crystal	symmetry	system	functional	remark	result
Y diffusion along the Σ5 (210)[001] symmetric tilt grain boundary in fcc Rh	-	-	PBEsol	the same calculation in r2SCAN missed its lab check	energy difference between substitutional Y and the most stable state of Y there 0.53 eV; E(Y_Rh + V_Rh pair) − E(most stable Y state there) 0.00 eV; E(Y interstitial or interstitialcy) − E(most stable Y state there) 1.61 eV
cubic BN	F-43m	pair made of a C-on-N substitution and a Si-on-B substitution, charge +1, spin 1/2, about C3v symmetry, nucleus: N with 4 B at 1.56 Å, 4.24 Å from the atom with the most spin, mean of 3 alike	r²SCAN on HSE06 geometries	probably depends on the cell's size	e²Qq/h (¹⁴N) 0.15 MHz; Voronoi atomic spin population ρ 0.016 electrons
CH3OH(ads) → CH3O(ads) + H(ads) on Ru(10-15) with 2.2 nm⁻² of preadsorbed trimethylenemethane	-	1.35 nm² cell, tmm: trimethylenemethane	rev-vdW-DF2	this method missed its lab check on clean surfaces' barriers; the layer rearranges into a lower form than its reference; the layer has a lower arrangement that the search missed; counts from the reactant's rearranged layer; the top may be too high, as its layer is in a higher form than the reactant's; the search may have missed a lower arrangement of the layer	barrier height from the adsorbed reactant to the transition state 0.47 eV; activation energy of the reverse reaction from the separately adsorbed products 1.36 eV
amorphous 2:1:3 indium-gallium-zinc oxide	-	O atom (bonded to 1 In and 3 Zn; 3.31 Å from the defect) at an O vacancy (charge +2; the missing O was bonded to 2 In and 1 Zn; nearest metals Zn at 2.3 Å, In at 2.3 Å, In at 2.8 Å, In at 3.1 Å and In at 3.2 Å)	r²SCAN	such values missed their lab check; a learned potential made the glass	oxygen-17 quadrupolar coupling C_Q -1.60 MHz; electric field gradient asymmetry parameter 0.88
Si0.75Ge0.25(001)/SiO2 heterostructure with the Si0.75Ge0.25 epitaxially strained to Si	-	Si atom (bonded to 4 Si at 2.34 to 2.62 Å; 2.1 Å from the defect's centre; 3.4 Å into the Si0.75Ge0.25 from the interface) at a Ge vacancy (charge -1; spin moment 1 μB; 2.1 Å into the Si0.75Ge0.25 from the interface) in a stack	PBEsol ΔSCF on HSE06 geometries	atoms' shifts narrowly missed their lab check; one small model of the interface; the alloy is an ordered stand-in; the mean of any spin-split line; the frozen core made Si's shifts 12% too large in test molecules	Si 2p BE shift (reference: mean line position inside defect-free Si0.75Ge0.25) -0.75 eV
(111) face of bare nickel	-	ordered monolayer of the alkyne C14H26 (R-C≡CH → RCC* + ½ H2, R = dodecyl), 3.85 molecules per nm², 1 per cell	rev-vdW-DF2	this kind of calculation missed its lab check; such tilts were far too large	polar angle of the tail axis measured from the substrate normal 46 deg
bare Pd(111)	-	ordered monolayer of the thiol C4H10S (R-SH → RS* + ½ H2, R = butyl)	r²SCAN+rVV10 on rev-vdW-DF2 geometries	not checked against measurements; r2SCAN+rVV10's magnetism here may be an artefact; a small difference, which magnifies errors	reaction energy ΔEr per molecule inserted into the monolayer (from 3.81 to 4.36 molecules/nm², negative if downhill) -1.3 eV; reaction energy ΔEr per molecule inserted into the monolayer (from 4.36 to 5.09 molecules/nm², negative if downhill) -1.2 eV
self-standing CeO2(100) film of 6 cationic layers derived from the bulk Fm-3m fluorite structure	-	with 1 × (O added as a peroxide) on each face per 29 Å² cell	HSE06 on r²SCAN+rVV10 geometries	not checked against measurements	surface energy per unit area (mean of both faces, relative to the crystal and free O2 at 0 K) 1.5 J m-2; film energy relative to the bulk cubic (fluorite, Fm-3m) phase and free O2 molecules at 0 K 445.1 meV per cation; oxygen adsorption energy E_ads per adatom in the peroxo configuration, with respect to the clean film and O2 (exothermic if negative) -0.147 eV; absolute vacuum-level difference between the two surfaces 0.00 eV; ionisation potential shift relative to the clean slab (measured from the bulk valence band maximum, averaged over the two faces) 0.42 eV
SiH3N(CH3)2 adsorbed on Si-terminated IrSi(011) (axes b < a < c) precovered with 5.1 F per nm²	-	1.57 nm² cell	r²SCAN+rVV10//rev-vdW-DF2	the same calculation in rev-vdW-DF2 missed its lab check on clean surfaces; it may split as it lands	E_ads (negative if bound) -1.29 eV
cubic Y2O3	Ia-3	Cu on Y's site, on the Y site with 6 O neighbours at a mean 2.28 Å, net spin 2 μB at charge 0 and 1 μB at charge -1, in a metastable form at charge 0	HSE06	-	(0/-1) acceptor level above the valence band 1.18 eV; (0/-1) acceptor level below the conduction band 4.48 eV
Al4Sb3As	P-43m	Ge on Al's site, an ordered alloy	HSE06	spin-orbit coupling matters here, and is left out; a lower state may be missing; a charge may not be stable; this method missed its lab check	(+1/0) donor level above the valence band 1.20 eV; (+1/0) donor level below the conduction band 0.22 eV; (0/-1) acceptor level above the valence band 1.42 eV; (0/-1) acceptor level below the conduction band 0.01 eV
hexagonal NbSi2	P6222	vacancy-assisted Fe migration, on Nb's site, paired with a vacancy of Nb	r²SCAN	not checked against measurements	binding energy of the solute–vacancy pair (positive values mean binding) 0.23 eV
wet-chemical oxidation of silicon by an aqueous NH3/H2O2 mixture as modeled at the Si-Si bond of the SiH2(OH)-SiH3 cluster	-	3 further explicit waters, etchant at 1 mol/L, its parts already together, multistep oxidation	ωB97M-V/C-PCM//B3LYP-D4	this method missed its lab check	activation free energy at 25 °C (largest rise from the reactants or any earlier minimum) 54.9 kJ/mol; log10 of the pseudo-first-order Eyring rate constant per bond in s⁻¹ at 25 °C and 1 mol/L preassociated etchant 3.2
polar Pca2₁ phase of ZrO2 with 6.25 cat.% Ge and 6.25 cat.% Ce	-	stress-free, one quasi-random Zr28Ge2Ce2O64 cell	r²SCAN+rVV10	-	mean Z* of Ge 4.40 e; mean Z* of Zr 5.39 e; mean Z* of Ce 5.59 e; mean Z* of O -2.67 e
the reaction SiH3N(CH3)2* → SiH2N(CH3)2* + H* on Si-terminated TaSi2(10-12) precovered with 15.7 F per nm²	-	1.53 nm² cell	harmonic transition-state theory on r²SCAN+rVV10//rev-vdW-DF2	the same calculation in rev-vdW-DF2 missed its lab check on clean surfaces' barriers; the layer has a lower arrangement that the search missed; the barrier may be too high, as the path starts above the reactants' lowest state; the surface itself rearranges; counts from the reactant's rearranged layer; the top may be too high, as its layer is in a higher form than the reactant's; the search may have missed a lower arrangement of the layer; may include a further rebuilding of the surface; any barrier to entering the layer is left out; may be too fast, as any rise to the separated fragments isn't counted	log10 γ (reaction probability per gas-phase collision with the surface, no blocking by the layer, 300 °C) -5.8
tetragonal Ta4N3	I4/mmm	Mn_i migration, vacancy-ordered rock-salt structure	r²SCAN	-	net atomic charge of Mn from Bader analysis, lowest-energy state -1.14 e; magnetic moment of Mn in the lowest-energy state 0 μB; ΔV_rel (ground state) 12.4 Å³; nearest manganese-tantalum separation in the lowest-energy state 2.20 angstrom
a-Zr2Al2O7	-	reaction Al-O + HCl → Al-Cl + H-O of one molecule with one Al-O bond, at one 1.83 Å bond picked as typical, with the attacked Al bonded to 4 O, and the leaving O to 3 Al and 1 Zr at angles of 92°, 101° and 110° to the bond, in the product	r²SCAN+rVV10	a learned potential made the glass; other bonds change too; the molecule falls apart with no barrier; the attacked bond doesn't fully break	internuclear distance r between the attacked aluminum and the leaving oxygen 1.94 angstrom; internuclear distance r between the attacked aluminum and the chlorine of the attacking molecule 2.47 angstrom; distance between the Cl of the molecule and the transferred H 2.43 angstrom; distance between the leaving O and the transferred H 0.98 angstrom
amorphous In-Ga-Zn oxide (In:Ga:Zn = 1:1:4)	-	O atom (bonded to 4 Zn at 1.94 to 1.99 Å), defect-free, quenched sample 6	LAK on r²SCAN geometries	such values missed their lab check; a learned potential made the glass; the sign means little, as η is near 1	oxygen-17 quadrupolar coupling C_Q -1.95 MHz
alpha-Al2O3	R-3c	Hf on Al's site next to interstitial H, in its lowest form at each charge	r²SCAN	the supercell may bias an open shell's anisotropy; not checked against measurements	lowest principal value of the elastic dipole tensor for q = -1, EF = E_VBM (positive = expansive) 9.6 eV; middle principal elastic dipole moment at charge -1, Fermi level at VBM (sign convention: positive expands the crystal) 29.2 eV; highest elastic dipole principal value for the defect with charge -1, Fermi level at the top of the valence band (expansion positive) 34.8 eV
non-defective Al–Sn bond near the interface of amorphous Al2O3 on the SnO(001) surface	-	0.7 Å into the SnO from interface 1, total charge 0, reaction: Al-Sn + NH3 → Al-NH2 + H-Sn	HSE06+D3(BJ)	one path at one site in one model; may include a change elsewhere in the stack; not checked against measurements	energy barrier from the initial state to the transition state 2.73 eV; reverse activation energy 1.61 eV; reaction energy 1.12 eV
amorphous InZnO_x (In/Zn = 1/3)	-	In atom (bonded to 6 O; to 5 O without the defect; 3.56 Å from the defect) at an O vacancy holding one H (charge +1; as H on metal; the missing O was bonded to 3 In and 1 Zn; nearest metals In at 2.0 Å, In at 2.3 Å, Zn at 2.6 Å, In at 2.7 Å and In at 3.6 Å)	r²SCAN	not checked against measurements; a learned potential made the glass; without the cell's charged background, about 0.2 eV higher per unit of positive charge; with the core hole its sign may differ	In 1s BE shift (initial state only) vs. mean In BE of the defect-free film -0.04 eV; initial-state In 1s core-level binding energy shift relative to the same atom in the defect-free structure 0.07 eV
the reaction Ru(C6H6)(chd)* → Ru(chd)* + C6H6* on Al-terminated RuAl(100) precovered with 1.2 chd per nm²	-	1.61 nm² cell, chd: 1,3-cyclohexadiene	rev-vdW-DF2	this method missed its lab check on clean surfaces' barriers; DFT didn't follow the whole path; the clean surface's value is doubtful; it binds differently on the clean surface	transition-state energy relative to that on the clean surface, both referenced to the gas phase -0.34 eV
beta-Ga2O3	C2/m	Ti on Ga's site next to Zn on Ga's site, charge +1, spin 1/2, on the Ga site with 4 O at a mean 1.84 Å and the Ga site with 6 O at a mean 2.00 Å, about C1 symmetry, nucleus: Ti with 6 O at 1.81 to 2.14 Å, part of the defect, 4.65 Å from the atom with the most spin	HSE06	-	Voronoi atomic spin population ρ 0.000 electrons
orthorhombic MoN	Pnma	Ge-on-Mo substitution, rich limits set by the pure elements or spontaneous vacancies, ignoring other compounds	optB86b-vdW on r²SCAN geometries	not checked against measurements; the perfect host can distort, which makes this less sure	solution energy of Ge under Mo-rich conditions, relative to bulk Ge 3.44 eV; solution energy of Ge under N-rich conditions, relative to bulk Ge 2.37 eV